We ran HSE on Ba₂RhN₂ (space group I4/mmm) and found that its magnitude of the largest Rh magnetic moment within atomic spheres is 0.42 μB and its magnitude of the largest N magnetic moment within atomic spheres is 0.13 μB.
We ran r²SCAN on V₆Ni₇ (space group R3̄m) and found that its average V Bader charge is 0.78 e and its average Ni Bader charge is -0.67 e.
We ran r²SCAN on Rh₃Zn₂Ga (space group P4/mmm) and found that its cell volume per atom is 13.3 A^3/atom.
We ran r2SCAN+rVV10 shifted to the HSE06 gap on C₁₆H₁₅N₃S₂ (space group P1̄) and found that its long-wavelength refractive index is 2.04, its high-frequency dielectric constant is 4.16, its refractive index n (λ = 589 nm) is 2.31, its long-wavelength refractive-index anisotropy is 0.754, its birefringence at 589 nm is 1.276 and its photon energy hν at the 1 per micron onset of direct absorption is 2.75 eV.
We ran r²SCAN on LiTiF5 (space group C2/c) and found that its effective mass of electrons is 6.00 m₀.
We ran r2SCAN+U on BiCo₄O₈ (space group C2/m) and found that its average QTAIM atomic volume of Bi is 20.0 Å³, its average QTAIM atomic volume of Co is 7.0 Å³ and its average QTAIM atomic volume of O is 12.8 Å³.
We ran r²SCAN on Rb₆Au₅Cl (space group C2/m) and found that its minimum rubidium–chlorine bond distance d_min is 3.34 Å and its minimum rubidium–gold bond distance d_min is 3.44 Å.
As measured, CaPd2Bi2 (CaBe2Ge2 type, P4/nmm) has a band gap of 0 eV (a metal, no gap). We ran r²SCAN on CaPd₂Bi₂ (space group P2₁/m) and found that its calculated E_gap is 0.00 eV.
When Sb₃Te₂S₂ (space group C2/m) is calculated with r2SCAN+rVV10, the wavelength of the dip in R(λ) is 530 nm and the dip reflectance is 54 %.
We ran r²SCAN on ScHfZn2 (space group P4/mmm) and found that its average QTAIM atomic volume of Sc is 11.9 Å³, its average QTAIM atomic volume of Hf is 17.5 Å³ and its average QTAIM atomic volume of Zn is 21.3 Å³.
When ScMgAgAu (space group F-43m) is calculated with r²SCAN, the DOS at the Fermi level (SOC included) is 0.53 per eV per atom.
When Ca₂ScIrO₆ (space group P2₁/c) is calculated with HSE, the calculated E_gap is 0.58 eV.